Simulation summary

When a C atom (bonded to 3 H and C; one of 2 alike) of intact adsorbed acetylacetone (enol) on bare hexagonal La2O3(0001) (coverage 0.83 per nm²) is calculated with r2SCAN ΔSCF on r2SCAN+rVV10 geometries (remark: not checked against measurements; at best metastable, as a reacted form is lower), the initial-state part of the C 1s shift (relative to C bonded to 3 H and C in gaseous Hacac, a mean over 2 such atoms) is -0.42 eV.
When a C atom (bonded to 3 H and C; one of 4 alike) of intact adsorbed Hf(NEtMe)4 on bare Al(111) surface (adsorbed at a surface density of 0.69 × 10¹⁴ per cm²) is calculated with r2SCAN ΔSCF on r2SCAN+rVV10 geometries (remark: not checked against measurements), the initial-state part of the C 1s shift (relative to C bonded to 3 H and C in gaseous Hf(NEtMe)4, after adding the adsorbate-free surface's work function) is 1.06 eV.
When Y on the Hf site complexed with C on the O site in baddeleyite-type HfO2 (charge +3, on the O site with 3 Hf at 2.04 to 2.14 Å, atom: C with 2 O at 1.29 to 1.30 Å, 1 Hf at 2.27 Å and 1 Y at 2.70 Å, part of the defect) is calculated with r2SCAN ΔSCF (remark: such values missed their lab check), the initial-state part of the C 1s shift (relative to interstitial C at charge +4) is -2.76 eV.
We ran r2SCAN ΔSCF on r2SCAN+rVV10 geometries on a C atom (in C5HF6O2, which has no bond to the surface; bonded to O and 2 C; one of 2 alike) of reacted hexafluoroacetylacetone (enol) (split into C5HF6O2 (with no bond to the surface) and H (on N)) on amorphous Si3N4 with 4.3 NH2 and 4.3 NH per nm² (coverage 0.86 per nm²) (remark: not checked against measurements; one small patch, and a learned potential made the glass; the surface is metastable, as it has a lower form; other products may be lower) and found that its initial-state part of the C 1s shift (relative to C bonded to O and 2 C in gaseous Hhfac, a mean over 2 such atoms) is -2.14 eV.